First-principles data

K2CdBr2F2 in I4/mmm was studied in HSE06, where its calculated minimum direct band gap equals 4.75 eV, its calculated band gap with SOC equals 4.53 eV and its calculated lowest direct bandgap including spin-orbit interaction equals 4.58 eV.